When W_Hf in o-HfO2 in Pca21 (charge -2, spin 1, about C1 symmetry, nucleus: Hf with 7 O at 2.08 to 2.27 Å, 3.78 Å from the atom with the most spin) is calculated with HSE06 hybrid DFT (remark: this charge is never the stable one; the electron may be partly the host's own), the Voronoi spin population of the atom is 0.006 electrons and the d contribution to the site's PAW-sphere spin magnetisation is 0.006 electrons.